DFT results

Calculations on a (100) slab of tetragonal ordered HgSe0.5Te0.5 (space group P-4m2, tetragonal) (6.7-Å-thick slab) with DFT-LDA (remark: doubtful: it includes the strain energy of another functional's geometry) yield a specific surface energy of 0.3 J/m^2.
Calculations on a (100) slab of orthorhombic Sn2SbSe4 (space group Fdd2, orthorhombic) (3.5-Å-thick slab) with r²SCAN yield a specific surface energy of 0.3 J/m^2.
Calculations on a (110) slab of tetragonal AuRhMg2 (space group P4/mmm, tetragonal) (6.9-Å-thick slab) with WC (remark: doubtful: it includes the strain energy of another functional's geometry) yield a specific surface energy of 1.5 J/m^2.
With PET-OMat-S (machine-learned potential), we obtain for a (010) slab of monoclinic ordered In0.25Al0.75Sb (space group Cm, monoclinic) (11.1-Å-thick slab) a specific surface energy of 0.5 J/m^2.